First-principles data

Compound  Symmetry  System  Theory  Remark  Magnetic moment [μ_B/atom]  experimental value
PrCu2B2  Fmmm  -  PBEsol+SOC  -  0.34  -
SrRuTeO6  P312  -  mBJ  -  0.22  -
Na₂NiO₂  P-3m1  -  PBEsol+SOC  -  0.26  -
Pt₂Fe₅Pd  I4/mmm  -  PBEsol  -  1.84  -
Sr₂FeCuO₆  R-3  -  MVS  -  0.42  -
B2 NiMn  Pm-3m  -0.8% strain applied along the [110] axis  HSEsol  -  2.50  -
FePt₂In  P4/mmm  -  r2SCAN  not the ground state  0.92  -
SmRh₃C  Pm-3m  -  PBEsol  -  1.03  -
Mn₃Co₅RuBi₃  Imm2  -  r2SCAN  -  1.43  -
GdAgO  P4/nmm  -  PBEsol  -  2.32  -
CoCuAl₂  P4/mmm  -  OFR2  -  0.16  -
MnGa  Pm-3m  -  HSE06  -  2.07  -
BaSrFeTaO6  F-43m  -  PBEsol  not the ground state  0.49  -
Mn4Al3GaGe4  I4mm  -  PBEsol+SOC  -  0.70  -
EuMg₂Au  Cmcm  -  HSE06  -  1.79  -
V₂SSeTe₂  P3m1  -  rVV10+SOC  -  0.36  -
D03-ordered Fe₃Al  -  biaxially strained by +3.6% in the (111) plane, cell otherwise fixed  LAK  -  2.07  unstrained Fe3Al (Fm-3m): saturation moment per atom 1.3 μB
MgCeSn  I4/mmm  -  r2SCAN  -  0.39  -
2H-VTe₂  P6₃/mmc  -  HSE06+D3(BJ)  -  0.33  -
L12 Ni₃Al  -  +2% axial strain along [001] at fixed cross-section  r2SCAN  -  0.22  unstrained Ni3Al (L12, Pm-3m): saturation moment per atom 0.0575 μB
Co₂Si  Fm-3m  (001) in-plane biaxial strain of +1%  r2SCAN  doubtful  0.34  -
Co2NiIn2  R3m  -  r2SCAN  -  0.73  -
Sr2CuPdCl8  Fmmm  -  LDA+U  not the ground state  0.08  -
EuMn₂Sb₂  P3m1  -  r2SCAN  -  1.40  -
VSTe  R-3m  -  vdW-DF-cx  doubtful  0.37  -
Au₈MnCu₃  C2/m  -  HSE06  -  0.40  -
Ce₃CrN  Pm-3m  same cell size and shape as Ce₃AlN  PBEsol  doubtful  0.40  -
VHfS₄  P-6m2  same cell size and shape as WHfS₄  r2SCAN+rVV10  -  0.17  -
Mn₄Pd₃Pt  P4/mmm  -  AM05  not the ground state  2.23  -
HgMnSSe  Cm  -  HSE06  not the ground state  1.25  -
NiRe₂O₈  P-3m1  biaxially strained by +3% in the (0001) plane, cell otherwise fixed  LDA+U  -  0.18  -
CoAl₄  R-3m  -  r2SCAN+rVV10  -  0.18  -